DFT results

formula & space group & system & theory & density of states within about 0.2 eV of the Fermi level [states/eV per atom] \\
\hline
(110)-oriented Ta₂CN surface & Cmc2₁ & t_film = 4.1 Å & rev-vdW-DF2 & 0.701 \\
LaPtGa₃ & I4mm & - & BEEF-vdW & 0.468 \\